{"formula": "NbAu2Zn", "sg": "Fm-3m", "xc": "DFT (PBEsol)", "density of states within about 0.2 eV of the Fermi level [states/eV per atom]": 0.610, "mean Fermi velocity [10⁵ m/s]": 4.324}
{"formula": "Ni3Cu", "sg": "Pmm2", "xc": "HSEsol", "density of states within about 0.2 eV of the Fermi level [states/eV per atom]": 0.339, "spin polarisation near the Fermi level [%]": -31.15, "largest spin moment on one atom [μB]": 0.858}